Simulation summary

| Formula | Symmetry | Theory | Result | experimental value |
|---|---|---|---|---|
| Y-Re-Mn compound YReMn | Imma, orthorhombic | r2SCAN | maximum magnetic moment on an individual atom 3.26 Bohr magnetons; magnetisation μ0M 0.00 T; spin polarization ratio at the Fermi energy (absolute value) 0.0 %; ferromagnetic stabilization energy relative to the lowest competing magnetic order -223 meV per magnetic atom | - |
| TiTa2Co4RuB2 | P4/mbm, tetragonal | r2SCAN | E_f -0.42 eV atom⁻¹ | - |
| Ni2Si (dinickel silicide) | P-62m, hexagonal | r2SCAN | ρ 7.51 g/cm3; energy relative to competing phases -37 meV atom⁻¹; E_coh 5.18 eV atom⁻¹; DOS(EF) 0.30 per eV per atom | Ni2Si (orthorhombic, Pnma): density 7.23 g/cm³ |
| Bi4O5Se | P-1 | PBEsol | magnetization M 0.00 Bohr magnetons per atom | - |